Relaxed structures from a DFT study of interstitial Na at the threading mixed (a+c) dislocation in ZnO (P63mc)

They can include metastable forms and reference structures, such as a clean host or a free molecule. Learned potentials proposed many of the starting structures, and made any amorphous part.

The defect in the dipole's cell (NaO336Zn336, charge +3), relaxed in r2SCAN:
673
Lattice="19.4025 -19.5811 2.2742 19.1206 19.5811 -3.3933 0 0 10.4225" pbc="T T T"
O 21.906 9.308 -1.961
O 17.123 12.093 -1.98
O 23.567 12.138 -1.984
O 20.362 12.108 -1.915
O 15.662 14.97 -1.908
Zn 28.356 7.513 -1.775
O 18.926 14.914 -1.794
O 22.154 14.935 -1.802
Zn 13.835 10.22 -1.607
Zn 26.733 10.266 -1.613
O 17.675 17.724 -1.571
O 20.884 17.723 -1.584
Zn 15.422 7.319 -1.496
Zn 26.881 4.765 -1.373
Zn 25.156 7.5 -1.432
Zn 17.04 10.192 -1.4
Zn 23.521 10.269 -1.387
Zn 15.497 13.046 -1.405
Zn 25.19 13.069 -1.396
Zn 18.7 7.409 -1.306
Zn 21.95 7.464 -1.284
Zn 20.289 10.228 -1.319
Zn 18.736 13.012 -1.272
Zn 21.972 13.046 -1.27
Zn 23.724 4.701 -1.156
Zn 20.512 4.665 -1.11
Zn 17.305 15.822 -1.13
Zn 20.544 15.831 -1.102
Zn 35.767 0.911 -0.95
Zn 28.89 2.132 -1.035
Zn 32.548 1.214 -0.919
Zn 25.724 1.954 -0.921
Zn 19.293 18.628 -0.865
Zn 19.353 1.898 -0.828
Zn 22.545 1.91 -0.846
Zn 30.556 -0.455 -0.721
O 32.962 4.836 -0.683
Zn 27.674 -0.8 -0.592
Zn 24.504 -0.868 -0.535
O 8.456 1.94 -0.501
O 11.656 1.879 -0.521
Zn 34.6 3.754 -0.435
O 7.219 4.706 -0.273
Zn 26.647 -3.643 -0.201
Zn 13.016 0.556 -0.208
O 10.55 4.617 -0.111
O 9.029 7.471 -0.063
Zn 3.65 0.928 0.046
Zn 6.847 0.939 0.028
Zn 10.03 0.881 0.012
O 29.833 4.82 0.013
O 31.831 -4.509 0.078
Zn 17.045 -3.745 0.15
O 10.7 10.302 0.098
Zn 28.424 -6.376 0.16
O 12.307 7.369 0.19
O 28.25 7.565 0.19
Zn 30.053 -3.539 0.287
Zn 5.582 3.741 0.258
Zn 8.83 3.717 0.322
Zn 31.58 4.203 0.39
O 13.956 4.391 0.363
O 13.885 10.264 0.379
O 26.66 10.318 0.354
Zn 12.126 3.571 0.527
Zn 7.36 6.542 0.45
O 15.479 7.335 0.499
O 25.118 7.499 0.535
O 26.853 4.719 0.593
Zn 10.593 6.46 0.622
Zn 29.922 6.689 0.616
O 17.067 10.223 0.586
O 23.486 10.297 0.586
O 15.523 13.097 0.58
O 25.128 13.131 0.577
Zn 15.593 -6.575 0.692
Zn 31.627 -6.487 0.655
O 12.357 -4.717 0.653
O 33.888 -1.754 0.733
O 18.723 7.401 0.679
O 21.948 7.454 0.692
O 20.285 10.249 0.659
O 18.732 13.057 0.71
O 21.94 13.093 0.707
O 10.753 -7.474 0.808
O 17.251 4.534 0.776
O 23.738 4.657 0.817
Zn 12.231 9.255 0.83
Zn 28.331 9.414 0.815
O 30.766 -1.545 0.871
O 29.033 1.965 0.946
O 20.532 4.622 0.873
O 17.284 15.883 0.855
O 20.508 15.892 0.879
Zn 33.448 -3.658 1.019
O 35.74 0.989 1.031
Zn 13.828 6.31 0.953
Zn 13.851 12.134 1.041
Zn 14.066 -3.916 1.052
O 32.476 1.172 1.073
O 22.587 1.851 1.136
O 25.8 1.869 1.059
Zn 26.77 6.614 1.076
Zn 15.429 9.228 1.096
Zn 25.125 9.365 1.126
O 19.237 18.693 1.112
O 7.6 -7.451 1.191
Zn 12.435 -6.584 1.231
O 9.308 -4.678 1.225
O 16.164 1.707 1.181
O 19.378 1.825 1.156
Zn 28.483 3.855 1.153
Zn 17.097 12.084 1.247
Zn 17.09 6.454 1.26
Zn 23.579 6.551 1.314
Zn 18.673 9.287 1.264
Zn 21.916 9.331 1.275
Zn 20.351 12.102 1.317
Zn 23.571 12.139 1.256
Zn 15.612 14.921 1.323
Zn 10.824 -9.33 1.402
O 24.556 -0.942 1.443
O 27.762 -0.912 1.4
Zn 15.583 3.616 1.36
Zn 20.352 6.522 1.373
Zn 18.902 14.884 1.429
Zn 22.132 14.913 1.431
O 6.213 -4.624 1.484
O 11.328 -1.952 1.533
O 21.348 -0.96 1.485
Zn 35.524 -0.929 1.465
Zn 18.904 3.72 1.55
Zn 25.358 3.758 1.459
O 34.498 3.816 1.521
O 14.922 -1.382 1.556
O 18.127 -1.023 1.553
Zn 32.391 -0.786 1.594
Zn 22.159 3.74 1.568
Zn 17.645 17.669 1.648
Zn 20.853 17.687 1.645
Zn 9.258 -6.567 1.714
O 8.169 -1.818 1.674
O 12.966 0.581 1.746
Zn 27.465 1.024 1.74
Zn 10.96 -3.841 1.784
O 23.366 -3.744 1.773
O 26.632 -3.744 1.792
O 4.969 -1.824 1.768
Zn 24.214 0.965 1.839
Zn 30.782 1.857 1.849
Zn 34.172 1.899 1.806
O 20.147 -3.756 1.857
Zn 17.826 0.903 1.922
Zn 21 0.947 1.884
O 20.135 -14.884 2.045
O 23.355 -14.877 1.969
O 21.917 -6.542 2.036
O 25.163 -6.529 2.021
O 3.67 0.969 2.027
O 6.876 0.988 2.007
O 10.046 0.953 1.985
O 21.903 -12.109 2.121
O 25.148 -12.095 2.095
O 23.577 -9.318 2.11
O 28.427 -6.538 2.146
O 16.976 -3.879 2.11
Zn 7.831 -3.707 2.104
Zn 26.169 -1.838 2.143
Zn 14.854 0.629 2.109
O 20.35 -9.337 2.214
O 26.835 -9.31 2.16
O 18.708 -6.584 2.228
Zn 4.641 -3.713 2.246
Zn 22.968 -1.847 2.193
Zn 29.35 -1.821 2.188
O 5.604 3.784 2.243
O 31.386 3.76 2.22
O 16.978 -14.832 2.256
O 18.696 -12.089 2.293
O 29.96 -3.81 2.267
Zn 19.772 -1.857 2.266
Zn 13.053 -1.459 2.35
O 8.871 3.777 2.312
Zn 19.852 -18.68 2.364
Zn 16.593 -1.97 2.371
Zn 9.829 -0.969 2.36
Zn 6.588 -0.913 2.446
O 7.382 6.578 2.434
O 17.132 -9.313 2.486
Zn 21.78 -4.64 2.522
Zn 24.994 -4.617 2.494
Zn 3.37 -0.927 2.497
O 12.204 3.665 2.532
Zn 21.765 -15.867 2.559
O 15.513 -12.044 2.62
O 31.704 -6.411 2.607
Zn 28.21 -4.636 2.625
Zn 33.102 4.665 2.604
O 10.632 6.495 2.61
O 29.861 6.571 2.579
Zn 18.587 -15.892 2.682
Zn 23.535 -13.05 2.69
Zn 25.201 -10.235 2.749
Zn 23.549 -7.436 2.685
Zn 26.775 -7.424 2.743
O 15.499 -6.535 2.655
Zn 18.644 -4.687 2.708
Zn 11.734 1.738 2.699
Zn 2.068 1.863 2.75
Zn 5.277 1.891 2.72
Zn 8.489 1.877 2.731
Zn 20.328 -13.069 2.784
Zn 21.989 -10.259 2.781
Zn 20.363 -7.467 2.798
O 12.269 9.266 2.824
O 28.268 9.349 2.78
Zn 28.435 -10.238 2.863
O 13.928 -9.292 2.908
O 13.853 -3.66 2.905
Zn 17.16 -13.037 3.032
Zn 18.79 -10.251 2.968
Zn 30.003 -7.39 3.001
O 33.432 -3.603 2.998
Zn 7.232 4.679 2.951
O 13.879 6.309 2.956
O 26.708 6.539 3.044
O 13.878 12.16 3.034
O 12.318 -12.032 3.112
Zn 17.18 -7.454 3.094
O 28.383 3.728 3.118
Zn 10.531 4.576 3.1
O 15.462 9.221 3.088
O 25.089 9.33 3.095
O 12.341 -6.492 3.198
Zn 15.517 -4.649 3.206
Zn 31.635 -4.483 3.164
O 17.121 6.416 3.248
Zn 9.003 7.466 3.155
O 18.686 9.274 3.247
O 17.112 12.102 3.24
O 23.566 12.138 3.228
Zn 15.613 -10.214 3.317
Zn 30.04 4.767 3.284
O 23.542 6.498 3.287
O 21.906 9.309 3.25
Zn 10.65 10.305 3.314
O 20.359 12.11 3.297
O 15.62 14.982 3.326
O 10.736 -9.262 3.369
O 35.448 -0.862 3.438
O 15.645 3.535 3.366
O 25.288 3.686 3.429
O 20.347 6.478 3.352
Zn 12.241 7.353 3.399
Zn 28.359 7.517 3.44
O 18.915 14.918 3.415
O 22.15 14.936 3.409
Zn 14.027 -12.92 3.478
O 32.362 -0.641 3.544
O 18.909 3.651 3.538
O 22.123 3.668 3.547
Zn 13.845 4.39 3.544
Zn 14.017 -7.453 3.561
Zn 13.829 10.235 3.569
Zn 26.732 10.267 3.598
O 17.659 17.729 3.631
O 20.877 17.724 3.626
O 9.172 -6.488 3.68
O 10.819 -3.704 3.745
O 27.332 0.974 3.713
O 30.606 1.372 3.733
Zn 15.421 7.325 3.708
Zn 12.415 -10.188 3.769
O 24.127 0.875 3.818
O 34.2 2.065 3.783
Zn 26.887 4.759 3.83
Zn 25.157 7.498 3.777
Zn 17.034 10.196 3.807
Zn 23.521 10.269 3.824
Zn 15.478 13.053 3.804
Zn 25.189 13.07 3.815
Zn 12.532 -4.667 3.908
Zn 33.807 -1.855 3.93
O 17.774 0.827 3.897
O 20.941 0.865 3.862
Zn 18.698 7.411 3.904
Zn 21.951 7.464 3.926
Zn 20.288 10.229 3.89
Zn 18.732 13.016 3.935
Zn 21.971 13.047 3.94
Zn 17.214 4.59 3.986
Zn 10.849 -7.434 4.055
O 7.745 -3.626 4.076
O 26.067 -1.93 4.121
O 29.23 -1.791 4.126
O 14.767 0.574 4.067
Zn 20.512 4.665 4.1
Zn 23.725 4.699 4.051
Zn 17.286 15.827 4.053
Zn 20.537 15.832 4.105
O 4.583 -3.646 4.223
O 19.705 -1.938 4.243
O 22.891 -1.926 4.17
Zn 28.865 2.115 4.181
O 19.851 -18.631 4.346
O 16.584 -2.103 4.346
O 12.959 -1.323 4.311
O 9.737 -0.88 4.346
Zn 35.742 0.911 4.256
Zn 32.537 1.245 4.253
Zn 25.712 1.951 4.277
Zn 19.282 18.628 4.341
Zn 7.635 -7.439 4.438
O 6.517 -0.84 4.426
Zn 16.149 1.85 4.394
Zn 19.349 1.899 4.381
Zn 22.539 1.907 4.364
O 21.768 -15.826 4.539
Zn 9.335 -4.71 4.474
O 21.703 -4.695 4.497
O 24.938 -4.668 4.476
O 3.312 -0.863 4.476
Zn 30.609 -0.507 4.471
O 32.903 4.764 4.545
O 28.19 -4.638 4.598
Zn 27.578 -0.775 4.566
O 18.558 -15.838 4.657
O 23.536 -13.017 4.669
O 25.209 -10.215 4.731
O 23.521 -7.449 4.662
O 26.796 -7.416 4.733
O 18.536 -4.756 4.674
Zn 6.2 -4.645 4.725
Zn 21.308 -0.889 4.712
Zn 24.486 -0.884 4.669
O 2.021 1.918 4.728
O 5.236 1.944 4.7
O 8.452 1.939 4.71
O 11.653 1.878 4.69
O 20.3 -13.037 4.758
O 21.961 -10.246 4.755
O 20.295 -7.487 4.768
Zn 11.249 -2.07 4.774
Zn 14.893 -1.302 4.784
Zn 18.102 -0.913 4.777
Zn 34.584 3.732 4.787
O 18.727 -10.252 4.938
O 28.467 -10.217 4.853
Zn 8.127 -1.867 4.905
O 7.216 4.707 4.938
O 17.089 -13.02 4.999
O 30.068 -7.364 4.999
Zn 23.318 -3.683 5.005
Zn 4.933 -1.859 4.999
Zn 13.013 0.555 5.003
Zn 18.269 -17.735 5.112
O 17.076 -7.5 5.061
Zn 20.136 -3.679 5.091
Zn 26.537 -3.652 5.057
Zn 29.775 -3.554 5.088
O 10.545 4.613 5.1
O 9.026 7.474 5.147
Zn 23.388 -14.906 5.204
Zn 25.135 -6.478 5.243
O 15.347 -4.758 5.159
O 31.689 -4.433 5.188
Zn 6.843 0.939 5.239
Zn 10.026 0.88 5.224
O 29.889 4.793 5.241
Zn 20.189 -14.926 5.286
Zn 25.153 -12.093 5.329
O 15.514 -10.26 5.282
Zn 23.582 -9.295 5.345
Zn 21.916 -6.494 5.272
Zn 3.644 0.927 5.257
O 10.697 10.301 5.31
O 13.898 -13.038 5.438
Zn 21.934 -12.115 5.36
Zn 26.817 -9.278 5.394
Zn 28.365 -6.421 5.432
Zn 17.037 -3.744 5.362
O 12.302 7.355 5.401
O 28.271 7.553 5.404
Zn 17.05 -14.913 5.495
Zn 18.752 -12.117 5.535
Zn 20.38 -9.321 5.456
O 13.902 -7.501 5.524
Zn 18.741 -6.536 5.475
Zn 5.578 3.741 5.47
Zn 8.826 3.715 5.533
O 13.953 4.383 5.573
O 13.9 10.18 5.564
O 26.667 10.313 5.566
O 12.326 -10.245 5.732
Zn 17.192 -9.335 5.734
Zn 31.631 -6.359 5.717
Zn 12.122 3.569 5.738
Zn 31.58 3.991 5.656
Zn 7.358 6.542 5.662
O 15.484 7.309 5.705
O 25.118 7.505 5.745
O 26.852 4.736 5.796
Zn 10.585 6.454 5.835
Zn 29.946 6.662 5.829
O 17.062 10.221 5.797
O 23.486 10.299 5.796
O 15.508 13.104 5.807
O 25.131 13.129 5.788
Zn 15.589 -12.116 5.879
Zn 15.588 -6.568 5.901
O 12.361 -4.71 5.867
O 33.811 -1.744 5.937
O 18.72 7.401 5.89
O 21.944 7.46 5.901
O 20.284 10.251 5.869
O 18.732 13.061 5.919
O 21.942 13.093 5.917
O 10.754 -7.472 6.019
O 17.249 4.525 5.986
O 23.723 4.674 6.024
Zn 12.219 9.234 6.041
Zn 28.338 9.404 6.024
O 17.335 15.904 6.046
Zn 33.339 -3.682 6.108
O 28.955 2.007 6.147
O 20.524 4.624 6.083
O 20.524 15.895 6.088
Zn 14.017 -9.341 6.155
O 35.742 0.998 6.244
O 32.568 1.412 6.224
Zn 13.826 6.301 6.164
Zn 13.921 11.983 6.241
Zn 14.066 -3.897 6.269
O 22.559 1.858 6.344
O 25.731 1.919 6.255
Zn 26.774 6.626 6.285
Zn 15.451 9.186 6.314
Zn 25.126 9.369 6.338
O 19.261 18.7 6.32
Zn 12.432 -12.085 6.352
O 7.6 -7.45 6.403
Zn 12.436 -6.579 6.442
O 9.307 -4.678 6.436
O 30.62 -0.512 6.413
O 16.158 1.703 6.393
O 19.366 1.823 6.366
Zn 28.489 3.888 6.361
O 27.479 -0.754 6.515
Zn 17.096 6.441 6.474
Zn 23.576 6.564 6.526
Zn 18.674 9.287 6.474
Zn 21.915 9.335 6.486
Zn 17.107 12.081 6.456
Zn 20.353 12.103 6.528
Zn 23.573 12.14 6.467
Zn 15.718 14.942 6.523
Zn 10.827 -9.328 6.615
O 24.481 -0.933 6.647
Zn 35.5 -0.932 6.638
Zn 15.58 3.612 6.572
Zn 20.351 6.524 6.584
Zn 18.932 14.882 6.643
Zn 22.143 14.912 6.643
O 6.211 -4.623 6.695
O 11.324 -1.95 6.743
O 21.317 -0.96 6.694
Zn 32.538 -0.521 6.746
Zn 25.346 3.797 6.674
O 34.523 3.882 6.746
O 14.91 -1.396 6.762
O 18.11 -1.027 6.765
Zn 18.902 3.717 6.763
Zn 22.152 3.747 6.779
Zn 9.259 -6.567 6.925
O 8.166 -1.817 6.885
Zn 17.683 17.678 6.869
Zn 20.869 17.688 6.856
Zn 10.959 -3.84 6.994
O 23.341 -3.746 6.99
O 26.572 -3.698 7.046
O 29.635 -3.403 6.977
O 4.966 -1.824 6.979
O 12.962 0.581 6.958
Zn 24.182 0.974 7.047
Zn 27.383 1.136 6.989
Zn 30.68 1.542 7.012
O 18.219 -17.668 7.088
O 20.134 -3.761 7.07
Zn 29.103 -1.536 7.138
Zn 17.818 0.9 7.135
Zn 20.983 0.946 7.099
Zn 34.237 1.977 7.062
O 23.352 -14.875 7.182
O 21.913 -6.548 7.248
O 25.159 -6.524 7.227
O 3.671 0.969 7.237
O 6.875 0.989 7.219
O 10.045 0.954 7.197
O 20.127 -14.887 7.258
O 21.9 -12.11 7.334
O 25.15 -12.085 7.31
O 23.578 -9.319 7.323
O 16.969 -3.884 7.323
Zn 7.83 -3.707 7.315
Zn 14.85 0.623 7.319
O 20.345 -9.345 7.426
O 26.845 -9.276 7.381
O 18.702 -6.593 7.441
O 28.447 -6.416 7.426
Zn 22.924 -1.853 7.412
Zn 26.08 -1.813 7.4
O 16.954 -14.844 7.461
O 18.685 -12.099 7.503
Zn 4.637 -3.712 7.456
Zn 19.751 -1.863 7.481
O 31.376 3.692 7.506
O 5.606 3.785 7.454
O 8.87 3.779 7.524
Zn 19.842 -18.684 7.574
Zn 16.581 -1.975 7.586
Zn 13.045 -1.454 7.564
Zn 9.825 -0.967 7.572
O 7.384 6.582 7.645
O 17.121 -9.329 7.7
O 31.767 -6.522 7.734
Zn 21.763 -4.65 7.738
Zn 24.973 -4.62 7.712
Zn 3.365 -0.927 7.706
Zn 6.585 -0.912 7.657
O 12.203 3.667 7.743
Zn 21.76 -15.868 7.77
O 15.487 -12.075 7.841
Zn 33.055 4.675 7.792
O 10.631 6.5 7.822
O 29.858 6.563 7.795
Zn 18.573 -15.893 7.889
Zn 23.536 -13.046 7.901
Zn 23.55 -7.436 7.896
Zn 26.792 -7.377 7.949
O 15.496 -6.543 7.865
Zn 18.635 -4.697 7.92
Zn 28.303 -4.456 7.855
Zn 11.732 1.74 7.911
Zn 5.276 1.893 7.931
Zn 8.488 1.879 7.943
Zn 20.323 -13.07 7.994
Zn 21.989 -10.26 7.992
Zn 25.211 -10.22 7.961
Zn 20.359 -7.475 8.009
Zn 2.071 1.864 7.96
O 12.276 9.27 8.037
O 28.266 9.346 7.99
Zn 28.431 -10.236 8.076
O 13.926 -9.298 8.119
O 13.854 -3.666 8.126
Na 31.29 -2.592 8.149
Zn 17.149 -13.05 8.241
Zn 18.785 -10.26 8.179
Zn 30.012 -7.387 8.179
O 33.457 -3.605 8.171
Zn 7.232 4.683 8.163
O 13.879 6.31 8.167
O 13.89 12.148 8.231
O 12.319 -12.036 8.315
Zn 17.174 -7.468 8.304
O 28.359 3.723 8.333
Zn 10.531 4.579 8.312
O 26.703 6.539 8.254
O 15.464 9.217 8.307
O 25.088 9.331 8.307
O 12.341 -6.497 8.408
Zn 15.512 -4.66 8.418
Zn 9.002 7.472 8.368
Zn 15.6 -10.24 8.527
Zn 30.031 4.739 8.464
O 17.122 6.414 8.461
O 23.541 6.499 8.499
O 18.689 9.271 8.456
Zn 10.65 10.305 8.525
O 10.741 -9.266 8.581
O 35.504 -0.85 8.617
O 15.645 3.533 8.578
O 25.285 3.688 8.647
O 20.348 6.478 8.563
Zn 12.242 7.355 8.612
Zn 13.993 -12.985 8.681
Zn 32.298 -5.042 8.729
O 32.421 -0.665 8.723
Zn 14.015 -7.461 8.773
O 18.91 3.649 8.751
O 22.124 3.669 8.76
Zn 13.844 4.39 8.756
O 9.174 -6.49 8.891
Zn 12.417 -10.2 8.982
O 10.819 -3.703 8.955
O 24.138 0.885 9.032
O 27.351 0.981 8.973
O 30.632 1.36 8.998
O 34.199 2.06 9.043
Zn 12.527 -4.672 9.117
O 29.231 -1.67 9.081
O 17.779 0.826 9.111
O 20.949 0.866 9.078
Zn 33.903 -1.805 9.19
Zn 17.215 4.587 9.199
Zn 10.85 -7.438 9.266
O 7.748 -3.626 9.287
O 14.771 0.57 9.277
O 4.59 -3.646 9.433
O 22.915 -1.92 9.391
O 26.11 -1.89 9.381
O 19.716 -1.937 9.458
O 12.961 -1.324 9.525
O 19.855 -18.632 9.556
Zn 7.638 -7.443 9.649
O 16.588 -2.103 9.56
O 9.741 -0.88 9.558
O 6.523 -0.839 9.637
Zn 16.151 1.847 9.605
O 21.773 -15.824 9.749
Zn 9.337 -4.712 9.685
O 21.733 -4.685 9.713
O 25.011 -4.646 9.698
O 3.324 -0.861 9.685
O 18.564 -15.832 9.865
O 23.543 -13.01 9.879
O 25.223 -10.197 9.941
O 23.542 -7.434 9.874
O 26.834 -7.37 9.936
O 18.549 -4.752 9.886
Zn 6.205 -4.648 9.936
O 28.458 -4.485 9.89
Zn 21.32 -0.89 9.926
O 2.029 1.92 9.938
O 5.24 1.944 9.911
O 20.307 -13.032 9.969
O 21.971 -10.238 9.966
O 20.307 -7.479 9.978
Zn 11.252 -2.072 9.986
Zn 14.896 -1.304 10.001
Zn 18.109 -0.914 9.99
O 18.737 -10.241 10.147
O 28.469 -10.21 10.064
Zn 8.131 -1.868 10.116
O 17.103 -12.996 10.207
O 30.109 -7.368 10.177
Zn 23.362 -3.681 10.211
Zn 4.941 -1.86 10.21
Zn 18.279 -17.732 10.316
O 17.083 -7.497 10.271
Zn 20.154 -3.68 10.302
Zn 23.391 -14.901 10.413
O 15.357 -4.764 10.371
Zn 20.197 -14.921 10.495
Zn 25.159 -12.079 10.536
O 15.518 -10.252 10.492
Zn 21.929 -6.488 10.483
Zn 25.157 -6.464 10.463
O 13.893 -13.022 10.644
Zn 21.94 -12.108 10.571
Zn 23.591 -9.284 10.556
Zn 26.83 -9.245 10.599
Zn 17.079 -14.881 10.714
Zn 18.764 -12.103 10.748
Zn 20.389 -9.313 10.668
O 13.904 -7.502 10.737
Zn 18.748 -6.535 10.685
O 12.325 -10.246 10.947
Zn 17.196 -9.333 10.942
Zn 15.585 -12.113 11.077
Zn 14.016 -9.343 11.365
Zn 12.425 -12.088 11.567
O 18.23 -17.661 12.294
